Si_2O≡Si dangling bond near the Si(001)/SiO2 interface, 1.2 Å into the Si from interface 1, total charge +1, reaction: Si-H + H on an anion → bare Si + H2 by HSE06 (remark: one path at one site in one model; this method missed its lab check) => energy at the top of the reaction barrier, taking an isolated uncharged dangling bond plus free H2 plus a hole at the silicon valence-band top as zero 0.23 eV, EFS relative to isolated DB⁰ + H2(g) + h⁺ at the Si VBM -0.34 eV